Computed values

When a C atom (in C4H12N2Sn; bonded to 3 H and N; C-N 1.44 Å) of the adsorbed product of the step O-Sn(NMe2)3* + H → O-Sn(NMe2)2* + HNMe2 (earlier: Sn(NMe2)4 binds at O-H and loses NMe2 as HNMe2) on SiO2(101) (α-cristobalite, single SiOH: 4.9 nm⁻²) (adsorption density 0.61 nm⁻²) is calculated with r2SCAN on r2SCAN+rVV10 geometries (remark: the product may have lower forms), the C Bader charge (ground state) is 0.36 e, the Bader charge of C with the core hole (hole charge included) is -0.73 e and the adsorbate's uptake of Bader electrons in response to core ionisation (overstates the charge transfer) is 0.14.